Calculated properties

formula & symmetry & case & theory & remark & result \\
\hline
ordered Mg$_{0.2}$Cd$_{0.8}$S$_{0.6}$Se$_{0.4}$ & Cm & Cd-site Mn (next to 4 Se), site fraction 1/12 & r2SCAN+rVV10 & - & total magnetization of the cell 5 Bohr magnetons; maximum spin magnetic moment on a single atom 4.392 Bohr magnetons \\
Hf2S3Se & P21/m & neutral S vacancy (site 2 of 3), 24-atom cell & BEEF-vdW & doubtful: the moment doesn't fit the electron count, so bands are partly filled on this k-mesh & total magnetization of the cell 1.751 Bohr magnetons; maximum spin magnetic moment on a single atom 0.276 Bohr magnetons \\
tetragonal SrHfO3 & I4/mcm & Ru substituting for Hf, 1 in 6 & AK13 & - & total magnetization of the cell 2.006 Bohr magnetons; maximum spin magnetic moment on a single atom 1.501 Bohr magnetons \\
magnesium tantalate & P4$_{2}$/mnm & Ta-site Re, site fraction 1/8 & r2SCAN+rVV10 & - & total magnetization of the cell 2 Bohr magnetons; maximum spin magnetic moment on a single atom 1.095 Bohr magnetons \\
Al$_{5}$InSb$_{6}$ & P3m1 & neutral missing Al atom (site 1 of 5), 48 atoms per supercell & TASK & doubtful & total magnetization of the cell 1.022 Bohr magnetons \\
magnesium sulfide & Pmmn & neutral missing Mg atom (site 2 of 2), 72 atoms per supercell & DFT-LDA & - & total magnetization of the cell 1.998 Bohr magnetons; maximum spin magnetic moment on a single atom 0.267 Bohr magnetons \\
FeCuBr$_{2}$I$_{2}$ & P1 & I-site S (site 1 of 2), site fraction 1/8 & GAM & - & total magnetization of the cell 0.999 Bohr magnetons; maximum spin magnetic moment on a single atom 3.609 Bohr magnetons \\
cobalt metagermanate & C2/c & neutral missing O atom (site 2 of 3), 40 atoms per supercell & r²SCAN & - & total magnetization of the cell 24 Bohr magnetons; maximum spin magnetic moment on a single atom 2.651 Bohr magnetons \\
Ga$_{4}$NP$_{2}$As & P$\bar{4}$m2 & As-site Si, site fraction 1/4 & r²SCAN & doubtful & total magnetization of the cell 0.333 Bohr magnetons; maximum spin magnetic moment on a single atom 0.078 Bohr magnetons \\
Al$_{3}$BN$_{2}$P$_{2}$ & P$\bar{4}$m2 & neutral missing N atom, 64 atoms per supercell & DFT-LDA & - & total magnetization of the cell 0.961 Bohr magnetons \\
ZrAg$_{2}$RbCsTe$_{4}$ & P2 & neutral Ag antisite on the Zr site, 36 atoms per supercell & HLE17 & - & total magnetization of the cell 3 Bohr magnetons; maximum spin magnetic moment on a single atom 0.356 Bohr magnetons \\
FeKFr$_{2}$F$_{6}$ & Fm$\bar{3}$m & K-site Ca, site fraction 1/4 & GGA-PBEsol & - & total magnetization of the cell 19 Bohr magnetons; maximum spin magnetic moment on a single atom 4.107 Bohr magnetons \\
VZnO$_{3}$ & Cmcm & O-site Cl (4-fold site), site fraction 1/18 & AM05+U & - & total magnetization of the cell 6.999 Bohr magnetons; maximum spin magnetic moment on a single atom 1.604 Bohr magnetons \\
Co$_{4}$IrRu$_{2}$Ti & C2/m & neutral missing Ti atom, 32 atoms per supercell & r²SCAN & doubtful: the cells may be in different spin or electronic states, so their differences needn't come from the stated change & total magnetization of the cell 30.61 Bohr magnetons \\
CoK$_{5}$PoO$_{2}$ & P4/mmm & Po-site Te, site fraction 1/4 & r2SCAN+rVV10 & - & total magnetization of the cell 8 Bohr magnetons; maximum spin magnetic moment on a single atom 1.752 Bohr magnetons \\
Ta2O5 & Cmmm & Pd substituting for Ta, 12.5% Pd & r²SCAN & - & total magnetization of the cell 1 Bohr magnetons; maximum spin magnetic moment on a single atom 0.285 Bohr magnetons \\
Ag$_{3}$FeF$_{7}$ & Cmmm & neutral missing F atom (4-fold site), 33 atoms per supercell & r²SCAN & not the ground state & total magnetization of the cell 13 Bohr magnetons; maximum spin magnetic moment on a single atom 4.135 Bohr magnetons \\
MoMgF$_{6}$ & P$\bar{3}$1c & Mo-site In, site fraction 1/6 & optPBE-vdW & - & total magnetization of the cell 9 Bohr magnetons; maximum spin magnetic moment on a single atom 1.574 Bohr magnetons \\
cubic calcium fluoride & - & Ca-site Pd, site fraction 1/8 & r2SCAN+rVV10 & - & total magnetization of the cell 2 Bohr magnetons; maximum spin magnetic moment on a single atom 1.547 Bohr magnetons \\
NiLaO$_{2}$ & P4/mmm & Ni-site Mg, site fraction 1/8 & HSE03 & - & total magnetization of the cell 0.912 Bohr magnetons; maximum spin magnetic moment on a single atom 1.092 Bohr magnetons \\
Al$_{6}$Ni$_{3}$Co$_{2}$Rh & P4mm & Rh-site Fe, site fraction 1/4 & r²SCAN & doubtful & total magnetization of the cell 6.137 Bohr magnetons \\
ferroelectric orthorhombic zirconia & - & Zr-site Cd, 25% Cd substitution & mTASK & - & total magnetization of the cell 2.001 Bohr magnetons; maximum spin magnetic moment on a single atom 0.562 Bohr magnetons \\
CdHg2SeTe2 & I-4m2 & V substituting for Cd, 1 in 5 & vdW-DF2 & doubtful: the moment doesn't fit the electron count, so bands are partly filled on this k-mesh & total magnetization of the cell 2.751 Bohr magnetons; maximum spin magnetic moment on a single atom 2.161 Bohr magnetons \\
wolframite-type MgWO4 & P2/c & Er substituting for W, 1 in 4 & r²SCAN & - & total magnetization of the cell 6 Bohr magnetons; maximum spin magnetic moment on a single atom 3.150 Bohr magnetons \\
Na$_{2}$Te$_{3}$Mo$_{3}$O$_{16}$ & C2 & neutral missing O atom (site 6 of 8), 24 atoms per supercell & r2SCAN-L & - & total magnetization of the cell 0.000 Bohr magnetons; maximum spin magnetic moment on a single atom 0.777 Bohr magnetons \\
Y$_{2}$CaSe$_{4}$ & P2/m & Se-site P (5-fold site), site fraction 1/16 & rMS-RPBEl & - & total magnetization of the cell 1 Bohr magnetons; maximum spin magnetic moment on a single atom 0.273 Bohr magnetons \\
ScYN$_{2}$ & R$\bar{3}$m & neutral missing Y atom, 28 atoms per supercell & DFT-LDA & doubtful: the moment doesn't fit the electron count, so bands are partly filled on this k-mesh & total magnetization of the cell 0.727 Bohr magnetons; maximum spin magnetic moment on a single atom 0.101 Bohr magnetons \\
Cu2O & Pn-3m & Mo substituting for Cu, 1 in 32 & r2SCAN+rVV10 & - & total magnetization of the cell 5 Bohr magnetons; maximum spin magnetic moment on a single atom 2.332 Bohr magnetons \\
WCoYNaO$_{6}$ & P2$_{1}$ & neutral Y antisite on the Na site, 40 atoms per supercell & HISS & - & total magnetization of the cell 10 Bohr magnetons; maximum spin magnetic moment on a single atom 2.695 Bohr magnetons \\
Cs$_{4}$HClBr$_{2}$ & P2/m & Cl-site S, site fraction 1/4 & GGA-PBEsol & - & total magnetization of the cell 1 Bohr magnetons; maximum spin magnetic moment on a single atom 0.475 Bohr magnetons \\
TaOI$_{2}$ & - & neutral missing Ta atom in a sheet, 32 atoms per supercell & HISS & - & total magnetization of the cell 1 Bohr magnetons; maximum spin magnetic moment on a single atom 0.251 Bohr magnetons \\
CoCrFeO4 & Imma & neutral Co-on-Cr antisite, 28-atom cell & HISS & not the ground state & total magnetization of the cell 45 Bohr magnetons; maximum spin magnetic moment on a single atom 4.104 Bohr magnetons \\